DFT results

Q: What does LAK ΔSCF on r²SCAN geometries give for a Ga atom (neighbours O at 1.83, 1.98, 2.10 and 2.21 Å; H at 1.56 Å; nearest metal Ga at 2.95 Å; 1.56 Å from the defect) at an O vacancy holding two H (charge 0; as two H on metals; the missing O was bonded to 3 Ga; nearest metals Ga at 1.9 Å, Ga at 2.3 Å, Ga at 2.4 Å, Ga at 2.9 Å and Ga at 3.0 Å) in amorphous In-Ga oxide (In:Ga = 1:2) (remark: not checked against measurements; a learned potential made the glass)?
A: The EB(Ga 2p) − ⟨EB(Ga 2p, defect-free film)⟩ is -0.16 eV.